Computed values

Crystal & Space group & Case & Theory & Remark & Result \\
\hline
Mn$_3$PtNi$_2$ & Cmmm, orthorhombic & - & DFT-PBEsol & not the ground state & DOS within ~0.2 eV of E$_F$ 0.654 states/eV per atom; DOS spin polarization near E$_F$ -33.28 %; maximum spin magnetic moment on a single atom 3.544 μB \\
TiVIr$_6$ & P$\bar{6}$m2, hexagonal & at 5 GPa & DFT-HSE06 & - & DOS within ~0.2 eV of E$_F$ 0.332 states/eV per atom \\
Sc$_4$Pt$_3$Zn & P4/mmm, tetragonal & - & DFT-r2SCAN & - & DOS within ~0.2 eV of E$_F$ 0.479 states/eV per atom \\
mitrofanovite Pt$_3$Te$_4$ & - & at 0.5 GPa & SOGGA & - & DOS within ~0.2 eV of E$_F$ 0.313 states/eV per atom \\
Al$_{4}$Pt$_{2}$CoTa & P4/mmm & - & DFT-r2SCAN & - & DOS within ~0.2 eV of E$_F$ 0.377 states/eV per atom; DOS spin polarization near E$_F$ 2.29 %; maximum spin magnetic moment on a single atom 1.260 μB \\
CaCo2Sn2 & I4/mmm & - & DFT-HSE06 & - & DOS within ~0.2 eV of E$_F$ 0.255 states/eV per atom \\
WRu$_2$Pt & Amm2, orthorhombic & - & TPSS & - & DOS within ~0.2 eV of E$_F$ 0.765 states/eV per atom \\
NiCuAl$_4$ & P3m1, trigonal & -1% biaxial strain in the (10-10) plane & SCAN+rVV10 & - & DOS within ~0.2 eV of E$_F$ 0.312 states/eV per atom \\
Mo$_2$GaC MAX phase & P6$_3$/mmc, hexagonal & +1.5% uniaxial strain along [11-20] & TM & - & DOS within ~0.2 eV of E$_F$ 0.572 states/eV per atom; E$_{strain}$ 2.095 meV per atom; axial stress under uniaxial loading (tensile positive) 3.184 GPa \\
V$_2$CrB$_6$ & P6/mmm, hexagonal & - & DFT-r2SCAN & - & DOS within ~0.2 eV of E$_F$ 0.393 states/eV per atom; DOS spin polarization near E$_F$ -0.25 %; maximum spin magnetic moment on a single atom 1.774 μB \\
Zr$_3$GeN & Cmcm, orthorhombic & - & r2SCAN+D3(BJ) & - & DOS within ~0.2 eV of E$_F$ 0.426 states/eV per atom \\
MnRu$_2$Zn & Fm$\bar{3}$m, cubic & - & r2SCAN+SOC & not the ground state; doubtful & DOS within ~0.2 eV of E$_F$ 0.807 states/eV per atom; maximum spin magnetic moment on a single atom 3.300 μB; maximum magnitude of the site-projected orbital moment 0.050 μB \\
V$_3$Cr$_2$ & R$\bar{3}$m, rhombohedral & on the lattice of V3Mo2 & DFT (LDA) & - & DOS within ~0.2 eV of E$_F$ 1.180 states/eV per atom \\
Sr$_2$Au$_3$Ag$_4$ & Fmmm, orthorhombic & +1.5% uniaxial strain along [001], other dimensions held & DFT-HSE06 & - & DOS within ~0.2 eV of E$_F$ 0.303 states/eV per atom; E$_{strain}$ 1.489 meV per atom; axial stress under uniaxial loading (tensile positive) 1.329 GPa \\
Mg$_2$HgSnSe$_4$ & Pmm2, orthorhombic & - & DFT-PBEsol & - & DOS within ~0.2 eV of E$_F$ 0.189 states/eV per atom; G$_{Hill}$ 29.16 GPa; Hill-averaged Young's modulus 75.70 GPa; polycrystalline Poisson's ratio ν (Hill average) 0.298; isotropic aggregate V$_P$ 4.019 km/s; polycrystalline shear wave velocity 2.156 km/s \\
Ni$_3$B$_2$ & P4/mbm, tetragonal & at 6 GPa & mBEEF & - & DOS within ~0.2 eV of E$_F$ 0.569 states/eV per atom \\
TaS$_2$ & - & nanosheet, -2.4% uniaxial strain in its plane, at right angles to a shortest lattice vector & WC & - & DOS within ~0.2 eV of E$_F$ 0.748 states/eV per atom \\
CdRhCl$_6$ & R$\bar{3}$, rhombohedral & - & DFT-r2SCAN & - & DOS within ~0.2 eV of E$_F$ 0.762 states/eV per atom \\
CrCu3 & Pm-3m & on the lattice of CrIr3 & DFT-r2SCAN & - & DOS within ~0.2 eV of E$_F$ 0.369 states/eV per atom; average v$_F$ 6.312 10⁵ m/s; DOS spin polarization near E$_F$ -22.62 %; G$_{Hill}$ 37.52 GPa; Hill-averaged Young's modulus 97.52 GPa; second-order elastic constant C$_{11}$ 110.2 GPa \\
WNb2S4Se2 & P-6m2 & - & rev-vdW-DF2 & - & DOS within ~0.2 eV of E$_F$ 0.658 states/eV per atom \\
NiAlSn & F$\bar{4}$3m, cubic & on the lattice of NiAlGe & DFT-PBEsol & - & DOS within ~0.2 eV of E$_F$ 0.293 states/eV per atom; average v$_F$ 10.35 10⁵ m/s; maximum spin magnetic moment on a single atom 0.000 μB; polycrystalline Poisson's ratio ν (Hill average) 0.365; isotropic aggregate V$_P$ 6.360 km/s; polycrystalline shear wave velocity 2.932 km/s \\
Ni$_4$AuAl$_3$ & P4/mmm, tetragonal & - & HSE12 & - & DOS within ~0.2 eV of E$_F$ 0.294 states/eV per atom \\
RuVMo2N2 & Amm2 & - & DFT-PBEsol & - & DOS within ~0.2 eV of E$_F$ 0.921 states/eV per atom \\
MoRu$_5$ & Cmmm, orthorhombic & at 3 GPa & vdW-DF-cx & - & DOS within ~0.2 eV of E$_F$ 1.098 states/eV per atom \\